Simulation summary

HSE06 predicts that Ag on Hf's site in monoclinic HfO2 [P21/c] (charge 0, spin 1/2, about C1 symmetry, nucleus: O with 3 Hf at 2.06 to 2.16 Å and 1 O at 2.36 Å, 2.36 Å from the atom with the most spin) has an oxygen-17 hyperfine interaction tensor eigenvalue closest to zero of -4.58 MHz, an intermediate-magnitude principal value of the ¹⁷O hyperfine tensor of -5.30 MHz, an oxygen-17 hyperfine interaction tensor eigenvalue farthest from zero of -95.5 MHz and a core contribution to the ¹⁷O Fermi contact term of 25.5 MHz.